Calculations on a neutral Te vacancy (next to 4 Cd) in MgCd2SeTe2 [P3m1] (24-atom cell) with HSE06@PBE yield a theoretical largest spacing between adjacent energy levels near the Fermi level of 1.691 eV and a theoretical ε(lowest unoccupied) − ε(highest occupied) of 1.691 eV. With LAK, we obtain for Ga incorporated on the Sn sublattice (site 1 of 2) in Sn₃SrBa₂O₉ [P4/mmm] (1 in 6) a theoretical largest spacing between adjacent energy levels near the Fermi level of 2.317 eV and a theoretical ε(lowest unoccupied) − ε(highest occupied) of 0.000 eV.